DFT results

Crystal; Symmetry; Case; Functional; Remark; Isotropic ¹³C hyperfine coupling a [MHz]; Axial ¹³C hyperfine coupling b (A∥ = a + 2b) [MHz]; Net spin on the atom (in its Voronoi cell) [electrons]
4H-SiC; P63mc; Ga on Si's site next to Si on C's site, 4H polytype, charge 0, spin 1/2, on the hexagonal site of Si and the quasi-cubic site of C, about Cs symmetry, nucleus: C with 3 Si at 1.86 to 1.87 Å and 1 Ga at 1.96 Å, 3.21 Å from the atom with the most spin, mean of 2 alike; PBEsol on HSE06 geometries; a mean over unlike nuclei or directions; 7.39; 7.43; 0.070